DFT results

Formula & Space group & System & Theory & Result \\
\hline
MgTlO₆I & P312, #149 & at 4 gigapascals & HSE06 & calculated band-gap energy 2.3 eV \\
RbAg₅ & P6/mmm, #191 & - & PET-MAD-S 1.6 (machine-learned potential) & average volume per atom 23 Å³ per atom \\